formula; space group; case; theory; remark; heat of formation [eV atom⁻¹]
HfTaW2Si4C8; Cm; -; GGA-PBEsol; -; 0.11
IrGaO4; #109; -; HSE06 hybrid DFT; -; -1.13
Ti5N; #15; -; MACE-MPA-0 (machine-learned potential); -; -0.65
SnSbTe3; #11; freestanding sheet, 1 layer thick; r2SCAN+SOC; doubtful: it includes the strain energy of another functional's geometry; -0.13